InP (110) on top of Gd3Ga5O12 (110); r2SCAN+rVV10; work of separation W_sep 1.15 J/m2; closest atomic contact across the interface 2.14 angstrom; interface dipole potential step ΔV 1.29 eV
Mo(110) on B-ended HfB2(0001) (aluminium diboride structure); r2SCAN+rVV10; work of separation W_sep 5.72 J/m2; metal–substrate work of adhesion Wa (not exceeding 2σ_metal) 5.72 J/m2; contact angle 46 °; interface distance d_int 1.87 angstrom
bixbyite-type In2O3 (110)–In (101) interface; r2SCAN+rVV10 (remark: this method failed a lab check: a work of adhesion's change between two substrates); work of separation W_sep 1.26 J/m2; metal–substrate work of adhesion Wa (not exceeding 2σ_metal) 1.03 J/m2; contact angle 0 °
NiF2 (101) on top of PbSb2O6 (11-20); r2SCAN+rVV10; work of separation W_sep 1.01 J/m2; closest atomic contact across the interface 2.00 angstrom; interface dipole potential step ΔV 0.50 eV
Cu (111) on top of PtCoO2 (0001); r2SCAN+rVV10; work of separation W_sep 5.00 J/m2; closest atomic contact across the interface 2.40 angstrom; work function of Cu minus that of PtCoO2 -0.28 eV
Sb (0001) on top of hexagonal CdSe (0001)A; r2SCAN+rVV10 (remark: this method failed a lab check: work of separation); work of separation W_sep 0.42 J/m2
Nb5Se4 (110) on top of monoclinic BiVO4 (11-1); r2SCAN+rVV10 (remark: this method failed a lab check: work of separation); work of separation W_sep 0.67 J/m2
PdSi (011) on top of ZrSi2 (010); r2SCAN+rVV10; work of separation W_sep 2.82 J/m2; closest atomic contact across the interface 2.44 angstrom; work function of PdSi minus that of ZrSi2 0.69 eV